Ta3Ge4Si2 (C2), (001) surface, 20.0 Å film | r2SCAN | density of states within about 0.2 eV of the Fermi energy 0.512 states/eV per atom